DFT results

| compound | symmetry | system | theory | remark | result |
|---|---|---|---|---|---|
| AuCoRh | No. 129 | - | rMS-RPBEl | - | magnetization M 0.77 Bohr magnetons per atom |
| C₄NNb₅ | No. 166 | P = 10 GPa | DFT-r2SCAN | - | average DOS within approximately ±0.2 eV of the Fermi level 0.358 states/eV per atom |
| Mg₃Se₃Te₄Zn₄ | No. 160 | - | DFT-PBEsol | - | theoretical Eg (direct) 0.465 eV |
| S₃Sb₂ | - | nanosheet, -1.6% uniaxial strain along the shortest lattice vector | DFT (LDA) | - | theoretical Eg (direct) 1.473 eV |
| BiGaSe₂Te | No. 156 | +1.6% (0001) biaxial strain | r2SCAN+D3(BJ) | - | average DOS within approximately ±0.2 eV of the Fermi level 0.047 states/eV per atom; E_strain 3.895 meV per atom; average of the two in-plane principal stresses (tension taken as positive) 1.448 GPa |
| Ba₂F₆Zn | No. 139 | - | DFT-HSE06 | - | average volume per atom 15.4 A^3/atom |
| Cd₃S₅Se₂Zn₄ | No. 160 | - | MACE-MPA-0 (machine-learned potential) | - | lowest q = 0 optical phonon frequency ν_opt (minus sign if imaginary) 19.83 1/cm |
| Ga₄ScTa₂ | No. 139 | +0.75% (001) biaxial strain | DFT-HSE06 | - | average DOS within approximately ±0.2 eV of the Fermi level 0.292 states/eV per atom; E_strain 1.759 meV per atom; average of the two in-plane principal stresses (tension taken as positive) 2.184 GPa |
| Ba2CaScTi2O9 | P-3m1 | - | DFT-HSE06 | - | average DOS within approximately ±0.4 eV of the Fermi level 0.374 states/eV per atom |
| ilmenite-type ZnGeO3 | R-3 | -2.25% biaxial strain in the (11-20) plane, other dimensions held | DFT-HSE06 | - | theoretical energy gap 4.74 eV |
| rhombohedral As | - | - | PET-OMAD-S+D3(BJ) (machine-learned potential) | doubtful: it relaxed to a cell whose proportions differ from the given one's by over 8% | lowest q = 0 optical phonon frequency ν_opt (minus sign if imaginary) 146.3 1/cm |
| NaAgGaAlO4 | C2 | - | TASK | - | theoretical energy gap 2.51 eV |
| Ga2Se3 | R-3 | - | DFT-r2SCAN | - | calculated density 5.651 g/cm^3; average nearest-neighbor distance 2.583 Å; lattice parameter a 6.454 Å; cell length c 18.39 Å; average Ga-site bond length (6 nearest neighbors) 2.604 Å |
| FeHf₂P₂Pd | No. 115 | - | DFT-HSE06 | - | average volume per atom 16.2 A^3/atom |
| NiSbV | No. 194 | - | rMS-RPBEl | - | magnetization M 0.53 Bohr magnetons per atom |
| CHN₅O₃ | No. 9 | uniaxial [001] strain of -0.8% | DFT (LDA) | - | theoretical energy gap 3.11 eV |
| GeLi₂O₄Sn | No. 8 | - | SevenNet-0 (machine-learned potential) | - | bulk modulus B0 49 GPa |
| MgLa2 | I4/mmm | - | HSE03 | - | average DOS within approximately ±0.2 eV of the Fermi level 1.044 states/eV per atom; average Fermi velocity 3.808 10⁵ m/s |
| B₄MnTa₃ | No. 25 | - | DFT-PBEsol | - | average DOS within approximately ±0.2 eV of the Fermi level 0.362 states/eV per atom; spin polarization around the Fermi energy 18.85 %; largest local spin magnetic moment μ_spin 1.943 μ_B |
| Ag₃Hg₄ | No. 139 | - | DFT-r2SCAN | - | average volume per atom 20.5 A^3/atom |
| Fe3GaAl2 | P4/mmm | - | DFT-PBEsol | - | Debye temperature from elastic constants 565.3 K |
| HfO₄Pt | No. 65 | - | DFT-PBEsol | - | formation energy from the elements -2.08 eV per atom |
| CdGeO₄Tl₂ | No. 82 | using the K₂CdGeO₄ cell parameters | rMGGAC | - | theoretical energy gap 2.00 eV |
| C₂Cr₂N₃Ti₃ | No. 160 | - | r2SCAN-L | - | magnetization M 0.45 Bohr magnetons per atom |
| AuPt₂Te₆ | No. 162 | - | OFR2 | - | average volume per atom 24.9 A^3/atom |
| Li₇O₆Ta | No. 146 | [0001]–[112̄0] shear strain: +1.5% | DSH | - | theoretical Eg (direct) 8.004 eV; 50th-percentile optical transition energy 13.09 eV |
| O₄TiZr | No. 109 | P = 3 GPa | DFT-PBEsol | - | mh* (harmonic average over directions) 2.041 m₀ |
| C6H9InF3NO | P21/c | - | vdW-DF-C09 | - | CBM effective mass 4.71 m₀ |
| Cl₅HSi₂ | No. 14 | P = 1.5 GPa | vdW-DF2 | - | average volume per atom 23.8 A^3/atom |
| C₁₀H₈BrSb₃O₂ | No. 11 | - | HSE06+D3(BJ) | doubtful | CBM effective mass 1.17 m₀ |
| AlYZn | No. 194 | -2.4% (0001) biaxial strain | SG4 | doubtful: the average over energy may be far from the value at the Fermi level itself, and can even change the other way | average DOS within approximately ±0.2 eV of the Fermi level 0.559 states/eV per atom |
| CuF₂O₃W | No. 11 | P = 16 GPa | BEEF-vdW | - | magnetization M 0.14 Bohr magnetons per atom |